[DFT-r2SCAN] LaRu2As2 in I4/mmm, no spin: calculated density = 8.55 g/cc, crystal binding energy relative to isolated atoms = 5.32 eV per atom, N(EF) = 0.47 per eV per atom
[r2SCAN+rVV10] CaHf3Se6Cl2 in R-3m, No. 166: calculated density = 6.01 g/cc, E_hull (compound itself excluded from the hull) = 27 meV atom⁻¹, crystal binding energy relative to isolated atoms = 5.26 eV per atom
[DFT-r2SCAN] TaV2B2 in P4/mbm: calculated density = 9.43 g/cc, E_hull (compound itself excluded from the hull) = 25 meV atom⁻¹, crystal binding energy relative to isolated atoms = 6.72 eV per atom, N(EF) = 0.31 per eV per atom
[DFT-r2SCAN] LiMn2O4 in I41/amd: calculated density = 4.29 g/cc, crystal binding energy relative to isolated atoms = 4.88 eV per atom [lab value: LiMn2O4 (spinel, Fd-3m): density = 4.2 g/cm³]